Calculated properties

Hf4MnFeIr2 (P4/mmm), 1 + 1 superlattice; SCAN+rVV10; net magnetization 0.12 μ_B/atom
TaTiCo6 (I4mm), 1:1 superlattice; PBEsol (remark: doubtful); net magnetization 0.49 μ_B/atom
Rb2MnBr4 (I4/mmm); PBEsol (remark: not the ground state); net magnetization 0.71 μ_B/atom
MnCrB2 (P2/c), 2:2 superlattice; PBEsol; net magnetization 0.17 μ_B/atom